1. α-cristobalite SiO2(101) with 4.9 single silanols per nm², etch step (*NH)SiF2(CH3) + HCl(g) → *NH2 + SiClF2(CH3)(g) (HCl breaking the last Si-N back bond), 1.63 nm² cell: HSE06-D3(BJ)//r²SCAN+rVV10 (remark: the saddle covers only a later part of the step) calculated thin-slab bandgap (transition state, surface states included) 6.46 eV